DFT results

- SiO2 (amorphous, free surface OH: 1.4 nm⁻²), etch step (*O)2SiF2 + H2O(g) → (*O)SiF2(OH) + *OH (H2O breaking the Si-O back bond; once the site has reacted with 1 HF), at the Si atom initially bonded to two F (1.58, 1.58 Å) and two O (1.59, 1.60 Å), 1.60 Å bond cleaved, 1.45 nm² surface cell: r²SCAN+rVV10 (remark: one patch of a glass that a learned potential made; one site of one small amorphous model; the surface is metastable, as it has a lower form) r(Si–O) (newly formed bond, product) 1.61 Å, r(O–H) (newly formed bond, product) 0.96 Å